the Σ57 (227)[1-10] symmetric tilt grain boundary in fcc Al was studied in r2SCAN meta-GGA (remark: this method missed its lab check), where its grain boundary energy per unit area equals 0.475 J/m2 and its excess volume per area, ΔV/A equals 0.30 Å.
Within r2SCAN meta-GGA, a Ga atom (bonded to 4 O; 2.96 Å from the defect) at interstitial H (charge -1; as a hydroxyl; nearest metals In at 2.5 Å, In at 2.7 Å, Zn at 2.7 Å, In at 2.8 Å and Ga at 3.0 Å) in amorphous In-Ga-Zn-O (In:Ga:Zn = 2:1:1) (remark: not checked against measurements; a learned potential made the glass; metals trap two of the electrons, and in HSE06 such forms are almost never as stable as charge +1; includes a lasting rearrangement of the glass; without the cell's charged background, about 0.2 eV higher per unit of positive charge; with the core hole its sign may differ) is found to have a Ga 1s XPS binding energy shift (initial-state approximation) referenced to the mean of all Ga sites in the defect-free film of 0.22 eV and a Ga 1s binding energy shift in the initial-state approximation, relative to the same atom without the defect of 0.20 eV.
Within LAK on r²SCAN geometries, a Ga atom (bonded to 4 O; 2.94 Å from the defect) at an O vacancy holding one H (charge +1; as H on metal; the missing O was bonded to 1 Ga and 2 Zn; nearest metals Ga at 1.5 Å, Zn at 2.0 Å, Zn at 2.6 Å, Ga at 2.9 Å and Ga at 2.9 Å) in a-InGaZnO4 (cooling rate 3 K/ps) (remark: such values missed their lab check; a learned potential made the glass; includes a lasting rearrangement of the glass) is found to have a ⁷¹Ga quadrupolar coupling constant C_Q of 19.9 MHz.
ZrO2 (Pca2₁) doped with Ge at 6.25% of the cation sublattice ((111) layer biaxially strained by +2%, one Zr30Ge2O64 quasirandom cell, no configurational averaging) was studied in HSE06 on r²SCAN+rVV10 geometries (remark: not checked against measurements; the polar phase is strongly distorted), where its theoretical Eg (counting any defect levels) equals 5.49 eV.
Within r²SCAN+rVV10 on r²SCAN geometries, the recoil ejection of Cl from the surface of pristine Cu(100) after an uptake of 3.9 Cl atoms nm⁻² (outermost Cl atom with 4 Cl-Cu bonds to the surface, recoil along the outward surface normal, 1.01 nm² cell, 0 K) (remark: the same calculation in r2SCAN missed its lab check on differences between elements' cohesive energies) is found to have a vertical dissociation energy for removing a neutral chlorine atom at fixed geometry of 3.69 eV.
Within scalar-relativistic r²SCAN, a two-atom system of uncharged Ni and Hg in free space (lowest state found, φ defined by V(r) = (Z_1Z_2e²/4πε_0r)φ(r)) (remark: not checked against measurements) is found to have a screening function at an interatomic distance of 1.4 Å of 0.00130, a screening function at an interatomic distance of 1.5 Å of 0.000883, a screening function at an interatomic distance of 1.6 Å of 0.000590, a screening function at an interatomic distance of 1.8 Å of 0.000247, a screening function at an interatomic distance of 2 Å of 7.43e-05 and a screening function at an interatomic distance of 2.2 Å of -5.61e-06.
Within rev-vdW-DF2, Sb_Ga defect in a free-standing GaTe monolayer (remark: not checked against measurements) is found to have a neutral defect formation energy (solid antimony and solid gallium references) of 1.69 eV.
An O atom (bonded to 1 In and 3 Zn; 2.74 Å from the defect) at an O vacancy (charge 0; the missing O was bonded to 1 In and 3 Zn; nearest metals Zn at 1.6 Å, Zn at 1.8 Å, In at 1.9 Å, Zn at 3.1 Å and Zn at 3.2 Å) in indium zinc oxide (amorphous, 1 In per 3 Zn) was studied in r2SCAN meta-GGA (remark: such values missed their lab check; a learned potential made the glass; it may ionize in a larger cell), where its ¹⁷O C_Q equals -2.03 MHz and its asymmetry ηQ of the quadrupole coupling tensor equals 0.88.
Within scalar-relativistic Hartree-Fock, a two-atom system of uncharged O and Sb in free space (lowest-energy electronic solution found, vs. two non-interacting atoms) (remark: not checked against measurements) is found to have a pair potential V(r) at r = 0.5 Å of 840.1 eV, a pair potential V(r) at r = 0.6 Å of 474.5 eV, a pair potential V(r) at r = 0.7 Å of 282.1 eV, a pair potential V(r) at r = 0.8 Å of 175.4 eV, a pair potential V(r) at r = 0.9 Å of 112.6 eV and a pair potential V(r) at r = 1 Å of 71.93 eV.
Within ωB97M-V//ωB97X-D3(BJ), dissociative electron capture by gaseous SnF3Br to give SnF2Br + F⁻ (remark: not checked against measurements) is found to have a thermodynamic energy threshold E_thr at 0 K of 1.20 eV.
the first intermediate in the aqueous cleavage of the Si-Ge bond of Si(GeH3)(OH)2-GeH3 (a cluster model of SiGe) by water (helped by ethylenediamine) (3 further explicit waters, etchant at 1 mol/L, associative path; at this point: adduct) was studied in ωB97M-V/SMD//B3LYP-D4, where its Wiberg bond order between the central Si and the leaving Ge equals 0.66, its IAO net charge q(Si) of the central atom equals 1.31 e and its leaving Ge atom charge (IAO) equals -0.07 e.
the reaction Al(acac)(CH3)2* → Al(CH3)2* + acac* on Al-terminated θ-CuAl2(001) (acac: acetylacetonate) was studied in harmonic transition-state theory on optB88-vdW//rev-vdW-DF2 (remark: the same calculation in rev-vdW-DF2 missed its lab check on barriers; the surface itself rearranges), where its log10 of the reverse rate coefficient in s⁻¹ per surface site at 300 °C, for unit coverages of the reacting species equals 9.7.